Within r²SCAN, Al2Sn(BO3)2F2 (I41/amd) (at 300 K) is found to have a cubic forces at classical thermal displacements percent of harmonic of 12, a four phonon percent of heat carrying phonons scattering of 8 and a tunnelling percent of conductivity of 13.

Li3Zn2SbO6 (C2/m) was studied in r²SCAN, where its mean phonon frequency (Li) equals 304 cm-1, its mean phonon frequency (Zn) equals 179 cm-1, its mean phonon frequency (Sb) equals 240 cm-1 and its mean phonon frequency (O) equals 423 cm-1.

AuInSe2 (I-42m) was studied in r2SCAN+rVV10 and r2SCAN, where its largest longitudinal e equals 0.02 C/m², its size of hydrostatic d equals 0.0 pC/N, its largest thickness coupling k2 equals 0.0 %, its largest shear thickness coupling k2 equals 0.1 %, its largest clamped film e31f equals 0.04 C/m² and its largest harvesting figure equals 0.03 GPa.

Within r²SCAN, RbBe2(BO3)F2 (R32) (at 300 K) is found to have a frequency below which heat is carried (50%) of 265 cm-1 and a frequency below which heat is carried (90%) of 577 cm-1.

CaMn(PO4)2 (C2/m) was studied in HSE, where its electronic permittivity equals 3.61, its refractive index equals 1.90, its birefringence equals 0.130, its reflectance below the gap equals 0.096 and its electronic polarisability equals 15.4 Å³ per formula unit.

K2CdPb (Cmcm) was studied in r2SCAN+SOC (remark: The undoped crystal's own electrons and holes change the coefficient by 10 μV/K or more up to 10¹⁸ per cm³ at 300 K, up to 10²⁰ at 600 K and up to 10²⁰ at 900 K, and the second set's often at heavier doping and lower temperature too. Those values, of which some even have their sign reversed, hang on the gap, and on giving electrons and holes the same relaxation time. r2SCAN usually makes a gap too narrow. HSE06 gives these bands a gap of 0.36 eV), where its undoped Seebeck coefficient (a, 300 K) equals 60 μV/K, its undoped Seebeck coefficient (a, 600 K) equals 58 μV/K, its undoped Seebeck coefficient (a, 900 K) equals 79 μV/K, its undoped Seebeck coefficient (b, 300 K) equals 295 μV/K, its undoped Seebeck coefficient (b, 600 K) equals 188 μV/K and its undoped Seebeck coefficient (b, 900 K) equals 182 μV/K.

InAsS4 (I-4) (at 300 K) was studied in r2SCAN+rVV10, where its lattice thermal conductivity within one 100 nm grain (a) equals 1.5 W/(m K), its lattice thermal conductivity within one 100 nm grain (b) equals 1.5 W/(m K) and its lattice thermal conductivity within one 100 nm grain (c) equals 2.3 W/(m K).

Within r2SCAN+rVV10, CuHg2GaTe4 (I-42m) (at 300 K) is found to have a median free path (heat carriers) of 13 nm, a median speed (heat carriers) of 1.5 km/s and a median lifetime (heat carriers) of 12 ps.

Within r²SCAN, Zn2PdO4 (Imma) (at 600 K) is found to have a lattice thermal conductivity of 7.4 W/(m K), an isotopically pure lattice thermal conductivity of 7.4 W/(m K), a lattice thermal conductivity in 100 nm grains of 4.6 W/(m K), a lattice thermal diffusivity of 2.1 mm²/s, an isochoric heat capacity of 3.51 MJ/(m³ K) and a heat capacity weighted anharmonic linewidth percent of frequency of 3.4.

SeS2 (C2) was studied in r2SCAN and r2SCAN+rVV10, where its refractive indices for light polarised (at θ = 62° from z and φ = 0° from x) equals 2.002, its refractive indices for light polarised (along b) equals 2.110 and its refractive indices for light polarised (at θ = 28° from z and φ = 180° from x) equals 3.063.

Within r²SCAN, BaNd2MnS5 (I4/mcm) is found to have an isochoric specific heat at 298 K of 0.327 J/(g K).

BeSnP2 (I-42d) was studied in r2SCAN+SOC, where its undoped Seebeck coefficient (600 K) equals -59 μV/K and its undoped Seebeck coefficient (900 K) equals -4 μV/K.

Ca2Ga2SiO6(OH)2 (I-42m) was studied in r²SCAN, where its static dielectric constant equals 7.5.

Within r²SCAN, SmZn5 (P6/mmm) is found to have a plasma energy (a) of 4.5 eV and a plasma energy (c) of 5.4 eV.

Within r²SCAN, MgAuF6 (R-3) (remark: without LO-TO splitting) is found to have a highest zone-center phonon frequency of 574 cm-1.

Within r²SCAN, Be2Ge2As3P (C2) (remark: signs depend on the cell's orientation) is found to have an ions' part of the Pockels coefficient (r61) of -0.36 pm/V, an ions' part of the Pockels coefficient (r12) of -0.35 pm/V, an ions' part of the Pockels coefficient (r41) of 0.08 pm/V, an ions' part of the Pockels coefficient (r63) of 0.21 pm/V, an ions' part of the Pockels coefficient (r43) of 0.16 pm/V and an ions' part of the Pockels coefficient (r52) of 0.21 pm/V.